Simulation summary

compound & system & method & remark & thermodynamically stable charge state with the Fermi level at the Ge valence band maximum [e] & defect charge state with the Fermi level at the Ge conduction band edge [e] \\
\hline
interstitial H in the GeO$_{2}$/Ge(001) interface region & within amorphous GeO$_{2}$, 0.3 Å off interface 1, attached to 1 O in charge state q = +1, to 1 Ge in charge state q = -1 & HISS & one site in one model; shallow levels aren't counted; includes a wider rearrangement of the stack & 1 & -1 \\
a Ge vacancy near the interface of SiO2 on Ge(001) & 4.9 Å into the Ge from interface 1, at a site bonded to 4 Ge & HISS & one site in one model; shallow levels aren't counted & 0.00 & -3 \\